{"formula": "a-SiO₂ with 4.1 F/nm²", "case": "reaction RuCp2 → Ru(C5H5)* + C5H5* (opening one of the surface's Si-O bonds; RuCp2 = bis(cyclopentadienyl)ruthenium), at a gas pressure of 10 Pa, in a 1.45 nm² simulation cell", "xc": "transition-state theory on ωB97M-V//r2SCAN+rVV10", "remark": "r2SCAN+rVV10 missed its lab check on sticking probabilities; one patch of a glass that a learned potential made; the product can fall back, so it assumes a further step that takes 1 s; the slab has a lower form", "log10(r_net / s⁻¹) per site at 150 °C, competing reactions neglected": -44.1, "log10(r_net / s⁻¹) per site at 250 °C, competing reactions neglected": -38.0, "log10(r_net / s⁻¹) per site at 350 °C, competing reactions neglected": -33.8, "log10(r_net / s⁻¹) per site at 450 °C, competing reactions neglected": -30.8}
{"formula": "OH-terminated amorphous HfO₂ (6.7 OH nm⁻²)", "case": "(cyclopentadienyl)tris(dimethylamido)zirconium adsorbed on a full inhibitor layer of butanethiol (bound by BuSH + OH* → C4H9S* + H2O; 3.3 per nm²), 1.19 nm² surface unit cell", "xc": "transition-state theory on ωB97M-V//r2SCAN+rVV10", "remark": "not checked against measurements; one patch of a glass that a learned potential made; with estimated vibrations", "Arrhenius activation energy of molecular desorption at 250 °C [eV]": 0.88, "common logarithm of k_des in s⁻¹ for the molecularly adsorbed species leaving intact at 150 °C": 8.5, "common logarithm of k_des in s⁻¹ for the molecularly adsorbed species leaving intact at 250 °C": 10.5, "common logarithm of k_des in s⁻¹ for the molecularly adsorbed species leaving intact at 350 °C": 11.8}
{"formula": "bare W(110)", "case": "reaction Hf(NMe2)4 → Hf(NMe2)3* + NMe2* (Hf(NMe2)4 = tetrakis(dimethylamido)hafnium) at a full inhibitor layer of (dimethylamino)dimethyl(octyl)silane (bound by SiMe2(nOct)(NMe2) → SiC11H26N* + CH3*; 1.3 per nm²), 1.48 nm² cell", "xc": "rev-vdW-DF2//r2SCAN+rVV10", "remark": "not checked against measurements; an unconfirmed saddle; the inhibitors move aside, over an unknown barrier", "ΔE_TS (vs. separated reactants) [eV]": 1.39, "E_TS(inhibited) − E_TS(uninhibited), each at its best site [eV]": 4.40}
{"formula": "OH-terminated amorphous Al₂O₃ (7.2 OH nm⁻²)", "case": "reaction C8H11O3Si* + H2 → C8H12O3Si + H* at a full inhibitor layer of trimethoxy(phenyl)silane (bound by SiPh(OMe)3 + H* → SiC8H11O2* + CH4O; 1.8 per nm²), at a gas pressure of 10 Pa, in a 1.11 nm² simulation cell", "xc": "transition-state theory on r2SCAN+rVV10", "remark": "this method missed its lab check on layers' densities and losses; crowded by its periodic images; one patch of a glass that a learned potential made; other bonds change too; the slab has a lower form; with estimated vibrations", "log10 k_r (reverse reaction, k_r in s⁻¹) at 250 °C": 10.0}